DFT results

| formula | symmetry | system | functional | remark | result |
|---|---|---|---|---|---|
| isolated Cu adatom on Zn(0001) at an A step (square microfacet) | - | - | GGA-PBEsol | the same calculation in r2SCAN+rVV10 missed its lab check on barriers; the adatom is metastable, as it's lower once it enters or rearranges the surface | terrace hopping barrier, upper terrace 0.058 eV; ledge diffusion barrier, hopping at the foot of the step 0.350 eV; barrier for adatom descent by rolling over the step edge, from the upper-edge site 0.022 eV; ES barrier for descent by hopping, E_saddle(step) − E_saddle(terrace) -0.018 eV; step-edge exchange barrier for downward transport, referenced to the adatom at the upper edge 0.005 eV; ESB for descent by exchange (descent transition state relative to terrace transition state) -0.035 eV |
| diffusion of Sb along the Σ11 (113)[1-10] symmetric tilt GB in fcc Ir | - | - | GGA-PBEsol | the same calculation in r2SCAN missed its lab check | activation energy for diffusion along [1-10] (including any defect formation energy) 2.71 eV; activation energy for diffusion along [33-2] (including any defect formation energy) 3.93 eV; change in diffusion activation energy from bulk to boundary (direction of lowest activation energy) -1.38 eV; activation energy of the triple product sδD_gb minus that of bulk diffusion (easiest direction) -2.03 eV |
| Ni(111) with a terrace I coverage of 1.2 nm⁻² | - | etch step *NiI + *I → NiI2(g) (the Ni is an adatom, and takes I from the terrace), in-plane supercell area: 0.83 nm2 | RPBE//r²SCAN+rVV10 | not checked against measurements | E_act 0.12 eV; reverse barrier from the adsorbed products 0.39 eV |
| magnesium monoxide (MgO) | - | B incorporated on the Mg sublattice complexed with Al incorporated on the Mg sublattice, charge +2, Cs symmetry, local vibrational mode: the highest of 4 | r2SCAN meta-GGA | its lab check passed, but had no case like this | harmonic vibrational wavenumber 1160 cm⁻¹; vibrational wavenumber in the harmonic approximation using a cell with 78 sites and a single k point 1156 cm⁻¹; ω_harm (defect B: ¹¹B → ¹⁰B) 1202 cm⁻¹ |
| amorphous Ga-Zn mixed oxide with a molar Ga-to-Zn ratio of 1:1 | - | O atom (neighbours Ga at 1.87 Å (which has 4 O), Ga at 1.87 Å (4 O), Zn at 2.04 Å (4 O), Zn at 2.41 Å (4 O); 3.22 Å from the defect) at an O vacancy holding one H (charge -1; as H on metal; the missing O was bonded to 1 Ga and 2 Zn; nearest metals Zn at 1.5 Å, Zn at 2.1 Å, Ga at 2.7 Å, Ga at 2.9 Å and Ga at 3.4 Å) | r²SCAN ΔSCF | not checked against measurements; a learned potential made the glass; metals trap two of the electrons; without the cell's charged background, about 0.2 eV higher per unit of positive charge | O 1s core-level shift (CLS) from the mean O binding energy in the pristine film 0.26 eV |
| GaSb | F-43m | in shear on (001) along [100], other stresses relaxed | r2SCAN meta-GGA | - | lowest phonon frequency at 24.5% shear strain (small-supercell wavevectors, translational modes excluded, negative if imaginary) 1.38 THz |
| clean C54-TiSi2(001) slab | - | surface Ti atom (bonded to 6 Si, and to C of the adsorbate; 0.1 Å above the adsorbate-free surface's top heavy atom) beside reacted Mo(CO)6 (split into C6MoO5 (on Si and Ti) and O (on Si and Ti)), coverage = 0.64/nm2 | r²SCAN+rVV10 | the thin slab distorts; the surface is metastable, as it has a lower form; other products may be lower | smallest bonded Ti–Si distance 2.57 Å; largest bonded Ti–Si distance 3.02 Å; interatomic distance of the Ti-C bond (substrate to adsorbate) 2.23 Å |
| CoCl2* → CoCl* + Cl* step on Si-terminated CoSi2(111) at a N(CH3)2 precoverage of 3.6 nm⁻² | - | periodic surface cell of 1.12 square nanometres | r²SCAN+rVV10//rev-vdW-DF2 | the same calculation in rev-vdW-DF2 missed its lab check on clean surfaces' barriers; the layer rearranges into a higher form than its reference, and a lower one may exist | E_TS − E_IS, with the adsorbed reactant as initial state 0.56 eV; activation barrier for the back reaction starting from separately adsorbed products 1.22 eV; apparent activation energy relative to the gas-phase reactant -2.26 eV; transition-state destabilisation relative to the clean surface, both energies referenced to the gas (positive = less stable) 0.42 eV |
| ZrO2 with the monoclinic P21/c structure and dual cation substitution by Mg (3.12%) and Mo (3.12%) | - | fully relaxed, single Zr30MgMoO64 SQS | DFT-LDA | not checked against measurements | E − E_Pca2_1 -37.7 meV per formula unit |
| gallium mononitride (GaN) | - | W interstitial defect, charge +1, spin 1/2, about Cs symmetry, nucleus: W with 3 N at 1.81 to 2.16 Å and 4 Ga at 2.34 to 2.71 Å, part of the defect and with the most spin | PBEsol on HSE06 geometries | transition-metal guests' couplings missed their lab check; the orbital term is left out, and may be large; the isotropic part lacks core polarization | anisotropic ¹⁸³W hyperfine coupling constant b (A∥ = a + 2b) 9.57 MHz |
| SiMe2(NMe2)2 adsorbed on bare monoclinic HfO2(001) | - | molecular adsorption, coverage 0.95 nm⁻² | r²SCAN+rVV10 in VASP | not checked against measurements; the surface is metastable, as it has a lower form; a bond of the surface opens | adsorption energy E_ads (negative = exothermic) -2.13 eV |
| amorphous CaMgSi2O6 | - | reaction Mg-O + HF → Mg-F + H-O of one molecule with one Mg-O bond, at one 2 Å bond picked for a low transition state, with the attacked Mg bonded to 5 O, and the leaving O to 1 Si, 2 Mg and 1 Ca at angles of 93°, 113° and 118° to the bond, before the molecule comes | r²SCAN+rVV10 | a learned potential made the glass | net atomic charge on the attacked Mg (Bader) 1.69 e; Bader charge on the leaving O atom -1.62 e |